Calculations on a surface Ru atom (bonded to H and 9 Ru; 1.3 Å below the adsorbate-free surface's top heavy atom) beside the adsorbed product of the step Ti(NMe2)4 → Ti(NMe2)3* + NMe2* on O-precovered Ru(0001) (0.25 ML, hcp sites, 2×2) (adsorption density 0.99 nm⁻²) with RPBE ΔSCF on r2SCAN+rVV10 geometries (remark: its lab check passed, but had no case like this; the product may have lower forms) yield an EB(Ru 3d5/2) (EF = 0, calibrated to one experimental line) of 279.64 eV and a Ru 3d5/2 binding energy shift relative to the substrate peak of -0.35 eV.
Calculations on a surface Ru atom (bonded to 6 Al and 4 Ru, and to 2 C and Co of the adsorbate; 0.3 Å above the adsorbate-free surface's top heavy atom; one of 2 alike) beside intact adsorbed CoCp2 on bare RuAl(110) (coverage 1.00 per nm²) with r2SCAN ΔSCF on r2SCAN+rVV10 geometries (remark: its lab check passed, but had no case like this; partly dissociated, with a bond stretched by over 18%; its calibration, in a metal, may not carry over; at best metastable, as a reacted form is lower) yield an EB(Ru 3d5/2) (EF = 0, calibrated to one experimental line) of 279.11 eV.